Computed values

formula & case & functional & remark & intrinsic-atomic-orbital (IAO) charge of Si (ground state) [e] \\
\hline
SiO$_{2}$ on (111)-oriented Si & Si atom (bonded to 3 O at 1.60 to 1.64 Å and 1 Si at 2.38 Å; 1.3 Å from the defect's centre; 2.2 Å into the amorphous SiO2 from the interface) at an O vacancy (charge 0; 2.2 Å into the amorphous SiO2 from the interface) in a stack & hybrid DFT (HSE06) & one small model of the interface & 1.36 \\